La₃Pt₂Zn₂Ge₄ (Immm, orthorhombic) by DFT-r2SCAN -> reflectance (450 nm) 49 %, reflectance (550 nm) 49 %, reflectance (633 nm) 45 %, reflectance (650 nm) 44 %
Cu₃CrS₄ (P-43m, cubic) by DFT-r2SCAN -> reflectance (450 nm) 36 %, reflectance (550 nm) 32 %, reflectance (633 nm) 28 %, reflectance (650 nm) 28 %
SnTeSe3 (P63mc) by r2SCAN+rVV10 -> reflectance (450 nm) 60 %, reflectance (550 nm) 58 %, reflectance (633 nm) 55 %, reflectance (650 nm) 55 %
V₂Co₂Ir₂ZnAl (P-4m2, tetragonal) by DFT-r2SCAN -> reflectance (450 nm) 58 %, reflectance (550 nm) 61 %, reflectance (633 nm) 54 %, reflectance (650 nm) 54 %
NbAl₁₀ (Fd-3m, cubic) by DFT-r2SCAN -> reflectance (450 nm) 65 %, reflectance (550 nm) 65 %, reflectance (633 nm) 65 %, reflectance (650 nm) 66 %
Hf₃ZrAl₈ (R3m, rhombohedral) by DFT-r2SCAN -> reflectance (450 nm) 59 %, reflectance (550 nm) 60 %, reflectance (633 nm) 59 %, reflectance (650 nm) 59 %
Sr5Pd2Ag (I4/mcm) by DFT-r2SCAN -> reflectance (450 nm) 48 %, reflectance (550 nm) 58 %, reflectance (633 nm) 59 %, reflectance (650 nm) 60 %
Rh2CuSi (P4/mmm) by DFT-r2SCAN -> reflectance (450 nm) 52 %, reflectance (550 nm) 52 %, reflectance (633 nm) 53 %, reflectance (650 nm) 53 %
V₂MnRh₃ (Cmmm, orthorhombic) by DFT-r2SCAN -> reflectance (450 nm) 64 %, reflectance (550 nm) 64 %, reflectance (633 nm) 64 %, reflectance (650 nm) 63 %
CaGa8 (I4/mmm) by DFT-r2SCAN -> reflectance (450 nm) 85 %, reflectance (550 nm) 84 %, reflectance (633 nm) 83 %, reflectance (650 nm) 83 %
Ca₂Pt₂In₃ (C2/m, monoclinic) by DFT-r2SCAN -> reflectance (450 nm) 50 %, reflectance (550 nm) 55 %, reflectance (633 nm) 59 %, reflectance (650 nm) 60 %
BaYMg₂ (P4/mmm, tetragonal) by DFT-r2SCAN -> reflectance (450 nm) 56 %, reflectance (550 nm) 48 %, reflectance (633 nm) 50 %, reflectance (650 nm) 51 %
In₃SnO₆ (R-3, rhombohedral) by DFT-r2SCAN -> reflectance (450 nm) 5 %, reflectance (550 nm) 1 %, reflectance (633 nm) 3 %, reflectance (650 nm) 6 %
Ca4RuIn (C2/c) by DFT-r2SCAN -> reflectance (450 nm) 51 %, reflectance (550 nm) 52 %, reflectance (633 nm) 56 %, reflectance (650 nm) 56 %
LaMg₂Ni₉ (R-3m, rhombohedral) by DFT-r2SCAN -> reflectance (450 nm) 58 %, reflectance (550 nm) 63 %, reflectance (633 nm) 63 %, reflectance (650 nm) 63 %
Sc₃Nb₂C₄ (C2/m, monoclinic) by DFT-r2SCAN -> reflectance (450 nm) 37 %, reflectance (550 nm) 42 %, reflectance (633 nm) 46 %, reflectance (650 nm) 46 %